crystal & symmetry & system & method & remark & result & expt. \\
\hline
InAlO3 & R3m & -2.4% biaxial strain in the (0001) plane & PBE & - & volume 10.9 Å³/atom & - \\
wurtzite gallium nitride & - & ε_[0001] = -3%, uniaxial & GLLB-SC & - & calculated smallest direct gap 3.258 eV & unstrained GaN (hexagonal, P63mc): band gap 3.4 eV \\
GaAlSb$_{2}$ & R3m & - & r2SCAN & doubtful: it includes the strain energy of another functional's geometry & formation energy -0.24 eV/atom & - \\
rock-salt rubidium chloride & Fm-3m & - & PBEsol & doubtful & hole mass (harmonic mean over directions) 1.638 m_e & - \\
Sc2AlN3 & P-3m1 & +2% biaxial strain in the (10-10) plane & PBE0 & - & calculated smallest direct gap 3.697 eV & - \\
HfPtSi & Pnma & - & mBJ & - & calculated band gap 0.00 eV & - \\
K$_{4}$Cl$_{3}$F & Pm-3m & - & PBEsol & - & shear modulus (Hill average) 11.13 GPa; Young's modulus (Hill average) 28.30 GPa; highest zone-centre vibration of the computed cell 181.4 cm⁻¹; Poisson's ratio (Hill average) 0.271; longitudinal speed of sound in a polycrystal 4.118 km/s; transverse speed of sound in a polycrystal 2.307 km/s & - \\
wurtzite zinc oxide & P6$_{3}$mc & ε_[0001] = +1%, uniaxial & LDA+U & - & calculated smallest direct gap 1.184 eV & unstrained ZnO (P63mc): band gap 3.2 eV (bulk) \\